| Formula | System | Functional | Remark | Surface excess stress per side of the slab, parallel to the 3.23 Å cell axis (negative if compressive) [N/m] | Excess in-plane normal force per unit width per face perpendicular to the 3.23 Å cell edge (positive in tension) [N/m] | Absolute excess shear stress per surface along the 3.23 Å lattice vector [N/m] |
|---|---|---|---|---|---|---|
| 7-cation-layer free-standing (0001) slab of hexagonal wurtzite ZnO (P63mc) | unpassivated | r²SCAN+rVV10 | not checked against measurements; includes the effect of the field from its faces' net charge | -4.66 | -4.84 | 0.15 |